Calculations on SnAl2Au2 (I4/mmm, #139) with DFT-r2SCAN yield an Im ε_inter at ħω = 0.5 eV of 38, an Im ε_inter at ħω = 0.75 eV of 28, an Im ε_inter at ħω = 1 eV of 30, an Im ε_inter at ħω = 1.25 eV of 28, an Im ε_inter at ħω = 1.5 eV of 32 and an Im ε_inter at ħω = 2 eV of 23.
Calculations on IrFeLa2Si4 (Amm2, #38) with DFT-r2SCAN yield an average Bader volume per La atom of 20.9 Å^3, an average Bader volume per Fe atom of 13.5 Å^3, an average Bader volume per Ir atom of 23.3 Å^3 and an average Bader volume per Si atom of 17.7 Å^3.